Calculated properties

Crystal	Symmetry	System	Method	Remark	Result
V20Si4C7P	Cmm2	(021) surface plane	DFT-r2SCAN	-	surface energy per unit area 2.81 J/m²
Cd7SnSi8P16	I-4	no spin	r²SCANh	-	volume 21.4 Å^3/atom
CaZn2As2	P-3m1	(11-20) surface plane	DFT-r2SCAN	on (11−20), next to As, Ca and Zn	r2SCAN H2(g) dissociative chemisorption barrier 0.611 eV; energy barrier for H2 dissociation from the molecularly adsorbed state (r²SCAN) 0.74 eV; r²SCAN transition state energy for dissociative chemisorption of H2 0.61 eV; DFT-r2SCAN energy of side-by-side H2 dissociation products -0.01 eV
Pd9Si2	Pnma	interstitial H	DFT-r2SCAN	-	H binding energy (one added atom) 0.07 eV; change in cell volume induced by one extra hydrogen atom 2.7 Å³; ΔM_tot of the cell on adding one H atom 0.00 μ_B
cubic perovskite KPaO3	-	-	DFT-r2SCAN	-	density 6.39 g/cm^3; signed distance to the hull of all other phases (positive above) -63 meV per atom; crystal binding energy relative to isolated atoms 6.52 eV per atom
Ti2V2Ru	I4/mmm	-	DFT-r2SCAN	-	density 6.70 g/cm^3; signed distance to the hull of all other phases (positive above) -7 meV per atom; crystal binding energy relative to isolated atoms 5.36 eV per atom; Fermi-level density of states 0.65 per eV per atom
Y7ScCr8Te8O48	P-1	(0001) surface	r²SCAN+U	-	ionization energy 6.18 eV
La2Ni2Cd	Cmmm	(010) surface plane	the study of adsorption in HSE06+D4 (starting from r²SCAN's structures)	-	HSE06-D4 adsorption energy of OH -1.76 eV; Cl adsorption energy (HSE06+D4) -2.78 eV; E_ads(Cl) − E_ads(OH) (HSE06+D4) -1.02 eV
Ca4Sn2O	I41/amd	-	r²SCAN+rVV10	-	calculated bandgap energy 0.00 eV
Mg2InSbO6	R3	neutral V_O, O-rich	DFT-r2SCAN	-	defect formation energy 4.23 eV
Mg2Pd5Te	Pbam	-	DFT-r2SCAN	-	surface energy γ of the lowest-energy face in its most stable termination 0.38 J/m²; work function ϕ of the energetically favoured termination of the easiest-to-form crystal face 4.57 eV
In3AlP4	P-43m	Zn_In	a hydrogen-like model (on r²SCAN's band mass)	a hydrogen-like estimate	deepest defect energy level (above the VBM or below the CBM, whichever is closer) 0.08 eV; acceptor ionisation energy (E_A − E_V) 0.08 eV
Rh4Si5	P2_1/m	H_i	DFT-r2SCAN	-	H binding energy (one added atom) -0.70 eV; change in cell volume induced by one extra hydrogen atom 2.8 Å³; ΔM_tot of the cell on adding one H atom 0.00 μ_B
Ca4MnF10	R-3m	-	r²SCAN+U	-	volume 13.0 Å^3/atom
L21 Fe2TiGa	-	(110) surface plane	DFT-r2SCAN	-	workfunction 4.35 eV
CdZnTe2	I-42d	Ag_Zn	r²SCAN+rVV10, against HSE06's band edges	-	acceptor ionisation energy (E_A − E_V) 0.10 eV; deepest defect energy level (above the VBM or below the CBM, whichever is closer) 0.10 eV